First-principles data

Task: estimate the r²SCAN result for Mg2Ni2In3 (C2/m).
Answer: 3d-projected electron count per Ni site in the occupied bands 9.0, nickel 3d band centre (filled states only, Fermi level at zero) -1.73 eV, 5s-projected electron count per In site in the occupied bands 1.2, indium 5s band centre (filled states only, Fermi level at zero) -6.09 eV, 5p-projected electron count per In site in the occupied bands 2.6 and indium 5p band centre (filled states only, Fermi level at zero) -3.36 eV

Q: What does r²SCAN give for AlY2Ge6 (C2/m, #12)?
A: The Ge–Ge nearest-neighbor distance is 2.48 Å, the minimum aluminum–germanium bond distance d_min is 2.49 Å and the minimum yttrium–germanium bond distance d_min is 3.06 Å.

Task: estimate the r²SCAN+rVV10 result for PbN2H6Br2 (C2/m, #12).
Answer: average net Bader charge per Pb atom 1.26 e, average net Bader charge per N atom -1.18 e, average net Bader charge per H atom 0.41 e and average net Bader charge per Br atom -0.67 e

Task: estimate the r²SCAN result for Sr2Pd3Sb2 (C2/m).
Answer: plasma energy ħω_p 3.47 eV, r.m.s. Fermi speed 5.27 ×10⁵ m/s, ρ0λ product 23.6 ×10⁻¹⁶ Ω m², lowest Drude plasma frequency 1.69 eV, ωp,max 4.65 eV and resistivity × MFP along the best axis 14.6 ×10⁻¹⁶ Ω m²

Q: What does HSE give for HgAg2GeSe2S2 (C2, #5)?
A: The calculated band gap is 1.1 eV.

Q: What does r²SCAN give for WO3 (P21/c, #14)?
A: The 5d-projected electron count per W site in the occupied bands is 3.0, the W 5d-band center vs. VBM (occupied states) is -4.47 eV, the 2p-projected electron count per O site in the occupied bands is 4.8 and the O 2p-band center vs. VBM (occupied states) is -2.79 eV.

Q: What does r²SCAN+U give for Co3OF5 (Cm, #8)?
A: The magnetic moment is 0.1 μ_B/atom.

Q: What does HSE give for ZrCoRuAl (F-43m)?
A: The calculated band gap is 0.5 eV.

Task: estimate the r²SCAN result for CuSrRbF6 (Imma, #74).
Answer: separation of the two highest valence bands in the VBM spin channel 0.35 eV

Q: What does r²SCAN+U give for MnCr2RuO8 (Cmmm)?
A: The 3d-projected electron count per Mn site in the occupied bands is 4.8, the manganese 3d band centre (filled states only, Fermi level at zero) is -4.75 eV, the 3d-projected electron count per Cr site in the occupied bands is 4.0, the chromium 3d band centre (filled states only, Fermi level at zero) is -3.04 eV, the 4d-projected electron count per Ru site in the occupied bands is 5.7 and the ruthenium 4d band centre (filled states only, Fermi level at zero) is -4.04 eV.

Q: What does r²SCAN shifted to the HSE06 gap give for KNOF2 (Pnma, #62)?
A: The refractive index for 589 nm light polarised parallel to the a-axis is 1.53, the index of refraction along b at a wavelength of 589 nm is 1.67 and the n (E ∥ c, λ = 589 nm) is 1.66.

Q: What does r²SCAN+rVV10 give for InTl2Rb3Cl6 (C2/m, #12)?
A: The In 5s-band center vs. VBM (occupied states) is -1.92 eV, the 5p-projected electron count per In site in the occupied bands is 0.7, the 3p-projected electron count per Cl site in the occupied bands is 5.6 and the Cl 3p-band center vs. VBM (occupied states) is -2.14 eV.